Simulation summary

r2SCAN+rVV10 run on amorphous Si64Al31B5 oxynitride with 58% N (remark: a learned potential made the glass) finished: gravimetric density = 2.869 g/cm³, Young modulus = 178 GPa, avg. CN of cations = 4.02, average nearest-neighbor bond length = 1.744 Å, ΔEf = -1.84 eV per atom
r2SCAN+rVV10 run on amorphous 74.3SiO2·20.9SrO·4.7B2O3 (remark: a learned potential made the glass) finished: gravimetric density = 2.697 g/cm³, Young modulus = 55.1 GPa, avg. CN of cations = 4.42, average nearest-neighbor bond length = 1.898 Å, ΔEf = -3.02 eV per atom
r2SCAN+rVV10 run on amorphous Hf40La36Zr24 oxynitride with 25% N (remark: a learned potential made the glass) finished: gravimetric density = 7.295 g/cm³, Young modulus = 111 GPa, avg. CN of cations = 6.11, average nearest-neighbor bond length = 2.273 Å, ΔEf = -3.18 eV per atom
r2SCAN+rVV10 run on amorphous Hf0.66Zr0.24Al0.1O1.517N0.289 (remark: a learned potential made the glass) finished: gravimetric density = 8.066 g/cm³, Young modulus = 146 GPa, avg. CN of cations = 6.00, average nearest-neighbor bond length = 2.096 Å, ΔEf = -3.31 eV per atom
r2SCAN+rVV10 run on amorphous 62.4SiO2·31.7SrO·3.2K2O·2.6P2O5 (remark: a learned potential made the glass) finished: gravimetric density = 3.099 g/cm³, Young modulus = 54.0 GPa, avg. CN of cations = 5.07, average nearest-neighbor bond length = 2.130 Å, ΔEf = -3.06 eV per atom
r2SCAN meta-GGA run on amorphous Co86Ta14 (remark: a learned potential made the glass) finished: gravimetric density = 10.67 g/cm³, CN_avg = 12.5, average nearest-neighbor bond length = 2.565 Å, ΔEf = 0.0691 eV per atom
r2SCAN+rVV10 run on amorphous In13Ge22Te42Se23 (remark: a learned potential made the glass) finished: gravimetric density = 5.364 g/cm³, Young modulus = 24.7 GPa, CN_avg = 3.01, average nearest-neighbor bond length = 2.677 Å, ΔEf = -0.153 eV per atom
r2SCAN+rVV10 run on amorphous Ge38As31Se31 (remark: a learned potential made the glass) finished: gravimetric density = 4.777 g/cm³, Young modulus = 35.5 GPa, CN_avg = 3.07, average nearest-neighbor bond length = 2.456 Å, ΔEf = -0.0267 eV per atom
r2SCAN+rVV10 run on amorphous Ge40Sb16Se21S23 (remark: a learned potential made the glass) finished: gravimetric density = 4.553 g/cm³, Young modulus = 34.5 GPa, CN_avg = 2.96, average nearest-neighbor bond length = 2.474 Å, ΔEf = -0.110 eV per atom
a learned potential run on amorphous Si90Mg10 oxynitride with 27% N finished: specific mass = 2.553 g/cm³, number density of atoms = 76.72 atoms/nm³, cation coordination number (average) = 4.071
r2SCAN+rVV10 run on amorphous Ge40Sb12Se48 (remark: a learned potential made the glass) finished: gravimetric density = 4.895 g/cm³, Young modulus = 28.7 GPa, CN_avg = 2.95, average nearest-neighbor bond length = 2.518 Å, ΔEf = -0.110 eV per atom
r2SCAN+rVV10 run on amorphous 35.3La2O3·33.1TiO2·23ZrO2·8.6Sc2O3 (remark: a learned potential made the glass) finished: gravimetric density = 5.473 g/cm³, Young modulus = 97.2 GPa, avg. CN of cations = 6.41, average nearest-neighbor bond length = 2.289 Å, ΔEf = -3.68 eV per atom